tetragonal GaAl2N3 (space group #139) | DFT-r2SCAN | volume per atom: 9 Å^3/atom
monoclinic PbZn3SSe3 (space group #8) | DFT (LDA) | volume per atom: 24 Å^3/atom
tetragonal Zr4Ti3NbGe4 (space group #121) | vdW-DF2 | volume per atom: 19 Å^3/atom
trigonal IrCu2 (space group #164) | DFT-HSE06 | volume per atom: 13 Å^3/atom